DFT results

When a neutral S vacancy (site 8 of 9) in a sheet of W2Mo3S9Se (30-atom cell, from the pure elements) is calculated with PBEsol, the E<sub>f</sub> is 2.97 eV.
When a neutral vacancy on the gold sublattice (next to 10 Au and 2 Ca) in Au<sub>7</sub>Ca (Fm-3m) (Au-rich environment, 32 atoms per supercell) is calculated with r²SCAN, the E<sub>f</sub> is 0.33 eV.
When a neutral vacancy on the phosphorus sublattice in Ti<sub>4</sub>C<sub>2</sub>SbP (P-6m2) (32-atom host supercell, chemical potentials taken from the elemental phases) is calculated with PBEsol, the E<sub>f</sub> is 2.77 eV.
When a neutral vacancy on the iodine sublattice (site 2 of 2) in InGeI<sub>3</sub> (Cmcm) (30-atom host supercell, chemical potentials taken from the elemental phases) is calculated with HSE06 (remark: doubtful: it includes the strain energy of another functional's geometry), the E<sub>f</sub> is 2.51 eV.
We ran PBEsol on neutral aluminum on the cobalt site in Al<sub>2</sub>Co<sub>2</sub>Ti (I4/mmm) (25-atom host supercell, chemical potentials taken from the elemental phases) and found that its E<sub>f</sub> is -0.21 eV.
When a neutral Te-on-Hg antisite in HgCdSeTe (R3m) (28-atom cell, from the pure elements) is calculated with PET-OMat-S (machine-learned potential), the E<sub>f</sub> is 1.28 eV.
When a neutral vacancy on the molybdenum sublattice (site 5 of 5) in Mo<sub>14</sub>WNb (P4/mmm) (32-atom host supercell, chemical potentials taken from the elemental phases) is calculated with SevenNet-l3i5 (machine-learned potential), the E<sub>f</sub> is 3.07 eV.
We ran r2SCAN+D3(BJ) on neutral gold on the copper site (next to 2 Ag, 3 Au, 2 Cu and 3 Sn) in Sn<sub>2</sub>Cu<sub>2</sub>Au<sub>3</sub>Ag (Pm) (32-atom host supercell, chemical potentials taken from the elemental phases) (remark: doubtful: it includes the strain energy of another functional's geometry) and found that its E<sub>f</sub> is -0.27 eV.
We ran PET-OMat-S+D3(BJ) (machine-learned potential) on a neutral vacancy on the tin sublattice (site 2 of 2) in SnTiS<sub>4</sub> (P3m1) (36-atom host supercell, chemical potentials taken from the elemental phases) and found that its E<sub>f</sub> is 5.75 eV.
When neutral silver on the molybdenum site in a sheet of MoAg<sub>2</sub>Br<sub>6</sub> (36-atom host supercell, chemical potentials taken from the elemental phases) is calculated with PBEsol, the E<sub>f</sub> is 1.43 eV.
We ran PET-MAD-S 1.6+D3(BJ) (machine-learned potential) on a neutral vacancy on the tin sublattice (site 2 of 5) in Sn<sub>5</sub>S<sub>6</sub>Se<sub>4</sub> (P3m1) (45-atom host supercell, chemical potentials taken from the elemental phases) and found that its E<sub>f</sub> is 2.91 eV.
When a neutral H vacancy (site 1 of 2) in ZnP2O4H4 (Pmma) (44-atom cell, from the pure elements) is calculated with r2SCAN+D3(BJ)-ATM, the E<sub>f</sub> is 1.66 eV.
We ran PBEsol on neutral tellurium on the sulfur site (site 1 of 3) in Zn<sub>5</sub>S<sub>3</sub>Te<sub>2</sub> (Cm) (30-atom host supercell, chemical potentials taken from the elemental phases) and found that its E<sub>f</sub> is 0.86 eV.
When a neutral vacancy on the boron sublattice (site 2 of 2) in La<sub>3</sub>B<sub>4</sub> (Immm) (B-rich environment, 35 atoms per supercell) is calculated with HSE06 (remark: doubtful: it includes the strain energy of another functional's geometry), the E<sub>f</sub> is 3.13 eV.
We ran r²SCAN on a neutral vacancy on the sulfur sublattice (next to 1 Sr and 3 Y) in Y<sub>4</sub>CaSrS<sub>8</sub> (R3m) (28-atom host supercell, chemical potentials taken from the elemental phases) and found that its E<sub>f</sub> is 5.18 eV.
When a neutral O vacancy in BaFeO6I (P312) (27-atom cell, from the pure elements) is calculated with HSE06 (remark: not the ground state; doubtful: it includes the strain energy of another functional's geometry), the E<sub>f</sub> is 1.89 eV.
We ran LDA on a neutral Se interstitial in Sn3Ge3Se2Te4 (P1) (24-atom cell, from the pure elements) (remark: doubtful: it includes the strain energy of another functional's geometry) and found that its E<sub>f</sub> is 1.36 eV.
When a neutral vacancy on the tellurium sublattice (site 1 of 2) in ZnCdSeTe (I2<sub>1</sub>2<sub>1</sub>2<sub>1</sub>) (32-atom host supercell, chemical potentials taken from the elemental phases) is calculated with r²SCAN, the E<sub>f</sub> is 3.03 eV.
We ran HSE06+D3(BJ) on a neutral vacancy on the tungsten sublattice (next to 4 S and 2 Se) in W<sub>3</sub>TaS<sub>4</sub>Se<sub>4</sub> (Imm2) (24-atom host supercell, chemical potentials taken from the elemental phases) (remark: doubtful: it includes the strain energy of another functional's geometry) and found that its E<sub>f</sub> is 5.06 eV.
We ran rVV10 on neutral germanium on the tin site (next to 3 S and 3 Se) in SnGeSSe<sub>3</sub> (P3m1) (36-atom host supercell, chemical potentials taken from the elemental phases) (remark: doubtful: it relaxed to a cell whose proportions differ from the given one's by over 8%) and found that its E<sub>f</sub> is 0.71 eV.
We ran PBEsol on a neutral vacancy on the scandium sublattice (next to 2 Sc, 2 Si and 10 Zn) in Zn<sub>3</sub>Sc<sub>2</sub>Si (Fmmm) (36-atom host supercell, chemical potentials taken from the elemental phases) and found that its E<sub>f</sub> is 2.81 eV.
We ran LDA on a neutral vacancy on the nitrogen sublattice (next to 3 Nb and 3 W) in WNbTiN<sub>3</sub> (P3m1) (24-atom host supercell, chemical potentials taken from the elemental phases) (remark: doubtful: it includes the strain energy of another functional's geometry) and found that its E<sub>f</sub> is 4.84 eV.
We ran PBEsol+D3(BJ) on neutral interstitial oxygen in CuBa<sub>4</sub>NaC<sub>2</sub>O<sub>10</sub> (I-42m) (36-atom host supercell, chemical potentials taken from the elemental phases) (remark: doubtful: it includes the strain energy of another functional's geometry) and found that its E<sub>f</sub> is 0.70 eV.
When neutral xenon in an interstitial position in TiCa<sub>2</sub>O<sub>4</sub> (Fddd) (28-atom host supercell, chemical potentials taken from the elemental phases) is calculated with LDA (remark: doubtful: it includes the strain energy of another functional's geometry), the E<sub>f</sub> is 3.19 eV.